Calculated properties

Cd3HgZnS5 (R3m), (11-20) surface, 8.1 Å film by PBEsol+D3 → valence band maximum below the vacuum level 5.8 eV